Computed values

CsMg(BF4)3 (space group R-3) | a fit to the RPA's screening (on r2SCAN's bands) | range-separation parameter 1.43 Å⁻¹
BeAl2Sn2N4 (space group P2_1) | r2SCAN+rVV10 | computed bandgap 0.00 eV
W3O8 (space group P-1) | r2SCAN+U (remark: the magnetic order is undecided) | magnetic moment 0.00 Bohr magnetons per atom
SrCeBiAuO6 (space group Pm) | r2SCAN meta-GGA | rigidity modulus 38 GPa | elastic modulus (E) 102 GPa
InGaSeS (space group R3m) | r2SCAN+rVV10 | V/N 25.4 Å³/atom
AcPdO3 (space group Pnma) | r2SCAN meta-GGA | relative mass taken up as O2 in the first step 3.5 %
CaMnTiN3 (space group Cmcm) | r2SCAN meta-GGA | maximum atomic magnetic moment μ_max 2.96 μB | magnetic polarization J 0.00 T | energy change from FM to the most stable non-FM ordering -186 meV per magnetic atom
Cr3Co6NiH10 (space group C2/m) | r2SCAN meta-GGA | magnetic moment 0.00 Bohr magnetons per atom
SiN2O7 (space group P-1) | r2SCAN+rVV10 | V/N 12.8 Å³/atom
Hf(CO3)2 (space group Pbcn), no spin | r2SCAN+rVV10 | V/N 12.9 Å³/atom
Ta5O7 (space group P4/mmm) | r2SCAN+rVV10 | magnetic moment 0.00 Bohr magnetons per atom
SrCaNd2Co4 (space group Pm) | r2SCAN meta-GGA | V/N 25.9 Å³/atom
AgTiNS (space group Pmmn) | r2SCANh | magnetic moment 0.00 Bohr magnetons per atom
Ga2SiS5 (space group P2) | r2SCAN+rVV10 | V/N 21.2 Å³/atom
Pt2MnGa (space group I4/mmm), (213) surface | r2SCAN meta-GGA | work function Φ 4.51 eV
C5H4 (space group P2_1/m) | r2SCAN+rVV10 | bulk elastic modulus 55 GPa
ErVGe (space group P4/nmm) | r2SCAN meta-GGA (remark: 4f moments left out) | maximum atomic magnetic moment μ_max 0.18 μB | magnetic polarization J 0.13 T | absolute value of the spin polarization at EF 38 %
TeS2 (space group C2), NM calculation | r2SCAN+rVV10 | computed smallest valence-to-conduction band separation at the same k-point 1.67 eV
PbAlF7 (space group P-1) | r2SCAN meta-GGA | D_calc 5.75 g/cc | atomization energy per atom 4.22 eV per atom
BaRuF5 (space group P2_1/c) | r2SCAN meta-GGA | bulk elastic modulus 48 GPa
Ca3TiOS4 (space group P-1) | r2SCAN meta-GGA | formation energy -2.38 eV per atom
Ag2OF (space group P-3m1) | r2SCAN meta-GGA | D_calc 7.64 g/cc | formation energy ΔEcp relative to the most competing phases 42 meV atom⁻¹ | atomization energy per atom 2.98 eV per atom | density of states at the Fermi level 0.28 per eV per atom
Cu5Co13O24 (space group Cm) | r2SCAN+U | magnetic moment 0.00 Bohr magnetons per atom
Nb4O5 (space group P42/nmc) | r2SCAN meta-GGA | rigidity modulus 127 GPa | elastic modulus (E) 325 GPa